DFT results

pseudowollastonite-type SrGeO3, temperature: 300 | DFT-PBEsol | c-axis lattice thermal conductivity at 300 K (BTE, PBEsol) 2.18 W m-1 K-1
LiTl4F5 (P-1, #2) | r2SCAN+rVV10 | volume 19.4 A^3/atom